First-principles data

When Ga3BN3P [Cm] is calculated with vdW-DF-C09, the mean density of states in a window of roughly ±0.2 eV centred on E_F is 0.030 states/eV per atom. We ran PBEsol on Cu6Ir [R-3m] and found that its mean density of states in a window of roughly ±0.2 eV centred on E_F is 0.466 states/eV per atom. We ran OFR2 on MoO2 [C2/m] and found that its mean density of states in a window of roughly ±0.2 eV centred on E_F is 0.258 states/eV per atom, its spin polarization ratio near the Fermi energy is 97.57 % and its maximum site-projected spin moment is 1.940 Bohr magnetons. When TaZrSTe3 [P3m1] ((0001) plane strained biaxially by -1.5%) is calculated with rVV10, the mean density of states in a window of roughly ±0.2 eV centred on E_F is 0.671 states/eV per atom and the average in-plane normal stress (+ tensile, − compressive) is -1.385 GPa.